near-interface O vacancy with 2 N substituted for 2 O beside it, for amorphous Al2O3 on amorphous InGa3Zn2O8, distance from interface 1 into the amorphous Al2O3: 0.7 Å | HSE06 (remark: one site in one model) | net spin moment (charge state +3): 1 μB | largest Hirshfeld spin of one atom, on N (charge state +3): 0.54 μB
N2(ads) on (Co,Si)-terminated CoSi(100) (Si precoverage = 15.4 atoms/nm²), surface cell area 1.17 nm² | rev-vdW-DF2 | net Bader charge on the adsorbate: -0.03 e | work function change on adsorption: 0.00 eV | highest harmonic wavenumber of the adsorbate: 2337 cm-1
isolated neutral Ti–Ir atom pair, different orbitals for different spins, lowest state found | scalar-relativistic r²SCAN | net number of unpaired spins (1.3 Å apart): 1 | net number of unpaired spins (1.4 Å apart): 1 | net number of unpaired spins (1.5 Å apart): 1 | net number of unpaired spins (1.6 Å apart): 1 | net number of unpaired spins (1.8 Å apart): 1
In-Ga-Zn oxide (amorphous, 4:1:1 metal atomic ratio), O atom (bonded to 3 In and 1 Ga; 2.49 Å from the defect) at interstitial H (charge -1; as H on metal; nearest metals Zn at 1.6 Å, In at 1.8 Å, In at 3.0 Å, Ga at 3.2 Å and In at 3.2 Å) | LAK on r²SCAN geometries (remark: such values missed their lab check; a learned potential made the glass; usually not the lowest form at this charge) | quadrupole coupling C_Q of ¹⁷O: 2.37 MHz
peroxide O-O bond arising from self-trapping of holes (net charge +2) in amorphous In-Ga-Zn-O with [In]:[Ga]:[Zn] = 2:3:1, within a few Å of a VBM O site, initial bond lengths: O–Zn 1.90 and 1.92 Å, O–In 2.07 Å | r²SCAN (remark: a learned potential made the glass; not checked against measurements, and a related check on crystals missed; one site in one model; the holes would rather be in the valence band) | transition level below conduction band (+2/0): 1.42 eV | transition level above valence band (+2/0): -0.03 eV
a Ga dangling bond (backed by two As and one O) near the interface of Al2O3 on cation-terminated In0.5Ga0.5As(001), 0.5 Å into the In0.5Ga0.5As from interface 1, the upper cation-terminated (001) face of In0.5Ga0.5As against Al2O3, total charge +1, reaction: Ga-H → bare Ga + H in a nearby bond | HISS (remark: one path at one site in one model; the bonds that change differ from those named; a higher saddle may be missing; not checked against measurements) | energy of the transition state relative to the neutral passivated site alone and a hole at the valence edge of In0.5Ga0.5As: 1.56 eV
initially bare amorphous HfO2, after adsorbing 15.1 HF per nm², 1.20 nm² cell | r²SCAN+rVV10 (remark: a rebuilt layer, which a real surface needn't reach; one patch of a glass that a learned potential made) | mean Bader charge before the modification (lifted surface O bonded to 2 H of the added atoms): -1.33 e | mean Bader charge after the modification (lifted surface O bonded to 2 H of the added atoms): -1.23 e | mean length of the intact back bonds to Hf before the modification (lifted surface O bonded to 2 H of the added atoms): 2.258 Å | mean length of the intact back bonds to Hf after the modification (lifted surface O bonded to 2 H of the added atoms): 2.182 Å
methyl-terminated OSG (SiCOH) with Me/Si = 1.0 (Si22C22O33H66 cell), reaction Si-CH3 + H2 → Si-H + CH4 of one molecule with one Si-CH3 bond, one typical bond, r = 1.84 Å, θ(Si–C–X) = 111°/111°/111°, nearest neighbors of attacked Si: 3 O and 1 C, of leaving C: 3 H and 1 Si | r²SCAN on r²SCAN+rVV10 geometries (remark: not checked against measurements; the glass is a bond-switching model) | energy of the molecule beside the bond before it reacts (relative to the free gas and the empty glass): -0.03 eV
polar orthorhombic (Pca21) ZrO2 with La on 6.25% of the cation sites and compensating vacancies on 1.56% of the O sites, (001) film at -2% biaxial strain, one quasi-random Zr30La2O63 cell, single domain, axis 1 the long one and 3 along the polarization as counted from fluorite | LDA (remark: not checked against measurements) | elastic constant C11: 410 GPa | elastic constant C22: 357 GPa | elastic constant C33: 388 GPa | elastic constant C23: 142 GPa | elastic constant C13: 148 GPa | elastic constant C12: 186 GPa
gas-phase reaction [Mo(NH2)4]2 → 2 Mo(NH2)4 | PBE0-D3(BJ) (remark: not checked against measurements; the functionals disagree widely) | dissociation enthalpy at 298 K: 221.5 kJ/mol | reaction entropy at 298 K and 1 bar: 215 J/(mol K)
the gas-phase reaction Cu(thd)2 → Cu(thd) + thd, thd: 2,2,6,6-tetramethyl-3,5-heptanedionato | ωB97M(2)//PBE0-D3(BJ) (remark: not checked against measurements) | bond dissociation enthalpy at 298 K: 294.8 kJ/mol
Si3Ge (P-4m2) with In on 1.56% of the Ge sites (1.9×10²⁰ cm⁻³), ordered alloy, periodic array of neutral dopants, at the undoped r2SCAN lattice, no spin-orbit coupling | r²SCAN (remark: the same calculation in HSE06 missed its lab check) | optical effective mass (undoped host with as many holes in rigid bands): 0.315 m_e | unscreened plasma energy (undoped host with as many holes in rigid bands): 0.908 eV
gas-phase reaction Co(MeCp)(CO)2 → Co(CO)2 + MeCp | ωB97M-V//PBE0-D3(BJ) (remark: not checked against measurements; unsure, as CCSD(T) disagrees) | bond dissociation enthalpy at 298 K: 318.7 kJ/mol | Gibbs energy of reaction at 298 K and 1 bar: 261 kJ/mol | Gibbs energy of reaction at 500 K and 1 bar: 221 kJ/mol | Gibbs energy of reaction at 700 K and 1 bar: 182 kJ/mol
clean (110)-oriented RuAl surface, Cl atom (bonded to Nb) of intact adsorbed NbCl5, 1.00 nm⁻² coverage | PBEsol ΔSCF on r²SCAN+rVV10 geometries (remark: its lab check passed, but had no case like this; at best metastable, as a reacted form is lower; a charge-transfer final state, so the main line may lie higher) | core-level Cl 2p3/2 binding energy (from the Fermi level, calibrated to one measured line): 197.43 eV
CdSe (P63mc, #186), (11-20) IDB*, after in-plane rigid-body translation from the ideal structure, repeat period 30 Å | r²SCAN (remark: not checked against measurements; a shift away from the gap comes only from the repetition) | calculated band gap narrowing: -0.016 eV | valence band edge relative to the perfect crystal's: 0.005 eV | conduction band edge relative to the perfect crystal's: 0.021 eV
wurtzite Al0.67Sc0.33N with Si on 18.8% of the cation sites and compensating vacancies on 6.25% of the cation sites, stress-free, one quasi-random Al20Sc16Si9N48 cell, single domain | r²SCAN (remark: the same calculation in r2SCAN+rVV10 missed its lab check) | piezoelectric constant d33: 21.1 pm/V | piezoelectric constant d31: -7.1 pm/V | piezoelectric constant d15: -1.8 pm/V | piezoelectric constant d33,f of a clamped film (along c): 12.63 pm/V